Computed values

formula, space group, system, theory, remark, result
Al in place of Hf paired with a vacancy of O at the 180° domain wall on (100) in polar orthorhombic (Pca21) HfO2, -, "with the tetragonal pattern reversed and the polar layers in register, charge +1, defect at (0, 0, 0) and (0.25, -0.25, -0.25) of the non-polar parent's cell, 3-fold O site, one defect per 51 Å² of wall", r2SCAN on r2SCAN+rVV10 geometries, "not checked against measurements; the defect partly reverses its neighbours; the defect changes its form as the wall passes; uncorrected for its images' field, which can attract the wall", absolute energy difference between the two domains 0.663 eV
clean Co(0001), -, "reaction Ru(tmm)(CO)3 → C7H5O3Ru* + H* (by C-H scission; Ru(tmm)(CO)3 = tricarbonyl(trimethylenemethane)ruthenium) at a full inhibitor layer of acetic acid (bound by AcOH → C2H3O2* + ½ H2; 6.8 per nm²), simulation cell cross-section 1.47 nm²", r2SCAN+rVV10, "not checked against measurements; the inhibitors move aside, over an unknown barrier", energy of the adsorbed products relative to the separated reactants 2.14 eV
"planar layered-hexagonal ZnO, constrained flat", -, in-plane cell vectors of the wurtzite phase's (0001) plane scaled by 0% biaxial strain, LDA, not checked against measurements, relative energy with respect to the wurtzite film 268.8 meV per formula unit
MoCl5 on the diamond (100) (2×1) reconstructed surface with each dimer atom capped by one H, -, "non-dissociative adsorption, θ = 0.99 nm⁻²", r2SCAN+rVV10, "the gap nearly closes, so it's sensitive to the cell and method", nonlocal correlation contribution to the adsorption energy (dispersion) -0.41 eV; ΔZPE_ads 0.01 eV; highest harmonic wavenumber of the adsorbate 455 cm⁻¹
the gas-phase dissociative ionization e⁻ + SiH2(SMe) → SiH2 + SMe⁺ + 2 e⁻, -, -, r2SCAN-D4//ωB97X-D3(BJ), not checked against measurements, thermochemical reaction threshold ΔE(0 K) 12.09 eV
amorphous In-Zn oxide (In:Zn = 1:3), -, "O atom (bonded to 1 In and 3 Zn at 1.99 to 2.07 Å), defect-free, quenched sample 1", HSE06 on r2SCAN geometries, such values missed their lab check; a learned potential made the glass, C_Q(¹⁷O) -3.03 MHz
breakup of the free negative ion GeF2Br2⁻ into GeFBr2⁻ and F fragments, -, -, ωB97M-V//ωB97X-D3(BJ), not checked against measurements, dissociation energy at 0 K 3.31 eV
substitutional chlorine impurity (Cl_O) in amorphous In-Ga-Zn-O of composition In:Ga:Zn = 1:2:1, -, site-averaged, HSE06 (relaxed in HSE06), "a learned potential made the glass; not checked against measurements; some of its traps are shallow in r2SCAN, and may ionise in a larger cell", trap depth Ec − Et (+/-) -0.62 eV
one P atom filling a single Sc vacancy 2.6 Å beneath the Al/Sc-terminated (111) facet of Al3Sc, -, relaxed P position: off-site, rev-vdW-DF2, this method missed its lab check on pure metals, "substitutional impurity formation energy (μ_P set by gaseous PH3 minus 3/2 H2, μ_Sc by bulk solid Sc) 1.72 eV; E_segr from a like site at 4.9 Å depth to this site (negative if exothermic) -0.60 eV"
Si, -, "Ge-vacancy complex, charge -1, spin 3/2, about C3v symmetry, nucleus: Si with 4 Si at 2.36 to 2.37 Å, 6.54 Å from the atom with the most spin, mean of 3 alike", HSE06, the ground state is unsure; the isotropic part lacks core polarization, weakest principal silicon-29 hyperfine coupling -5.32 MHz; median-magnitude eigenvalue of A(²⁹Si) -5.49 MHz; ²⁹Si A-tensor eigenvalue of greatest magnitude -9.16 MHz
gas-phase reaction Sb(OMe)3 → SbH(OMe)2 + HCHO, -, -, transition-state theory on CCSD(T)//PBE0-D3(BJ), not checked against measurements, "common logarithm of the unimolecular rate coefficient in the high-pressure limit (s⁻¹), 200 °C -9.2; common logarithm of the unimolecular rate coefficient in the high-pressure limit (s⁻¹), 300 °C -5.3; common logarithm of the unimolecular rate coefficient in the high-pressure limit (s⁻¹), 400 °C -2.6"
"Pca2₁ HfO2 with 6.25% Y on cation sites, compensated by vacancies on 1.56% of O sites", -, "(001) film, +2% epitaxial strain, one Hf30Y2O63 SQS supercell", r2SCAN+rVV10, not checked against measurements, "mean static k value at fixed strain 23.3; clamped out-of-plane dielectric constant of the film (static) 24.0; direction-averaged optical permittivity 4.65; static dielectric constant for E ∥ a (long axis), clamped cell 20.0; static relative permittivity εr along the b axis at constant strain 25.9; static dielectric constant along the polar c axis at fixed strain 24.0"
the reaction BCl* → B* + Cl* on Ir(111), -, -, optB88-vdW//rev-vdW-DF2, the same calculation in rev-vdW-DF2 missed its lab check, activation energy from the adsorbed reactant 1.30 eV
a-In–Ga–Zn–O with cation ratio In:Ga:Zn = 3:1:2, -, "Ga atom (bonded to 4 O; 2.82 Å from the defect) at interstitial H (charge +1; as a hydroxyl; nearest metals In at 2.6 Å, In at 2.7 Å, In at 2.8 Å, Ga at 2.8 Å and In at 2.9 Å)", r2SCAN, such values missed their lab check; a learned potential made the glass, nuclear quadrupole coupling constant C_Q of ⁷¹Ga 11.6 MHz; quadrupolar asymmetry parameter ηQ 0.56
"a 3-atom Pd cluster on TiN(111), with a full layer of NH in the places of the next N", -, "lowest form found, unreacted with the surface", r2SCAN+rVV10, this method missed its lab check; this method wrongly makes the bulk metal magnetic; an idealized termination, E_form per atom (vs. bulk metal) 2.30 eV
F⁻ + SiH2F⁺ ion-pair channel of gas-phase SiH2F2 under electron impact, -, -, ωB97M-V//ωB97X-D3(BJ), not checked against measurements, thermochemical reaction threshold ΔE(0 K) 11.44 eV
"B-substituted Al0.67Sc0.33N in the layered hexagonal phase, kept flat, with B at 16.7% cation-site occupancy", -, "epitaxially strained to the (0001) plane of the wurtzite phase at -3% biaxial strain, single Al24Sc16B8N48 SQS", PBEsol, not checked against measurements, cell length a 3.126 Å; cell parameter c 4.970 Å
SiH2OC(CF3)(CHC(CF3)(O)) on the (0001) surface of ruthenium, -, -, optB88-vdW//rev-vdW-DF2, the same calculation in rev-vdW-DF2 missed its lab check, "E_form relative to H2O, CH4, SiH4, HF and H2 gases 5.47 eV"
a-InGaZnO4, -, "O atom (bonded to 1 In and 2 Ga; 3.26 Å from the defect) at an O vacancy holding one H (charge +1; as H on metal; the missing O was bonded to 2 In and 2 Zn; nearest metals Zn at 1.9 Å, In at 2.0 Å, In at 2.4 Å, Zn at 2.5 Å and Zn at 3.8 Å)", HSE06 on r2SCAN geometries, such values missed their lab check; a learned potential made the glass, C_Q(¹⁷O) 4.92 MHz
selenium substituting for germanium in a free-standing black-phosphorus-like puckered GeSe monolayer, -, -, dielectric-dependent range-separated hybrid r2SCAN, the same atoms are lower as another defect; such values missed their lab check, trap level Et − Ev (+/0) 0.30 eV; trap depth Ec − Et (+/0) 2.36 eV; ε(+1/0) vs. vacuum -5.22 eV; trap level Et − Ev (0/-) 1.28 eV; trap depth Ec − Et (0/-) 1.38 eV; ε(0/-1) vs. vacuum -4.24 eV
HMe-amd adsorbed on Al/Co-terminated CoAl(110), -, "HMe-amd: N,N'-dimethylacetamidine", detailed balance with unit sticking on optB88-vdW//rev-vdW-DF2, the same calculation in rev-vdW-DF2 missed its lab check on binding energies, base-10 logarithm of the desorption rate constant in s⁻¹ at 200 °C 1.7; base-10 logarithm of the desorption rate constant in s⁻¹ at 300 °C 4.9; base-10 logarithm of the desorption rate constant in s⁻¹ at 400 °C 7.1
Al(CH3)2Cl adsorbed on Al-terminated RuAl(100), -, -, RPBE//rev-vdW-DF2, the same calculation in rev-vdW-DF2 missed its lab check, "chemisorption or physisorption energy (negative if bound) -0.88 eV; ΔEf [Al(s), CH4(g), HCl(g), H2(g) reference] -0.63 eV"
α-quartz SiO2, "P3221, no. 154", "P atom occupying an O lattice site, M_tot = 0 μ_B at q = +3, M_tot = 1 μ_B at q = +2", DD-r2SCAN, it has rearranged away from the named sites; one charge is never the lowest (negative U); a lower electronic state was found; an unsure charge correction; such values missed their lab check, "E_rel (q = +3, from the q = +2 geometry) 2.15 eV; E_rel (q = +2, from the q = +3 geometry) 2.91 eV"
gas-phase dissociative ionization e⁻ + SnCp → Sn⁺ + Cp + 2 e⁻, -, -, PBE0-D3(BJ)//ωB97X-D3(BJ), not checked against measurements, thermochemical reaction threshold ΔE(0 K) 9.55 eV